| formula | case | functional | remark | result |
|---|---|---|---|---|
| Ba-doped tetragonal (P42/nmc) ZrO₂ with Ba on 6.25% of cation sites and compensating vacancies on 3.12% of O sites | lattice-matched to the polar phase's (111) plane under -2% biaxial strain, own minimum-energy orientation, cation disorder from a single Zr₃₀Ba₂O₆₂ SQS | r²SCAN | not checked against measurements; the tetragonal cell is distorted, and is tetragonal only on average | shortest edge of the pseudocubic cell 5.121 Å; middle edge of the pseudocubic cell 5.162 Å; longest edge of the pseudocubic cell 5.230 Å |
| gas-phase dissociative ionization e⁻ + Mo(NCMe)2 → Mo(NCMe) + MeCN⁺ + 2 e⁻ | NCMe: acetonitrile | ωB97M-V//ωB97X-D3(BJ) | not checked against measurements | thermochemical threshold energy at 0 K 12.33 eV |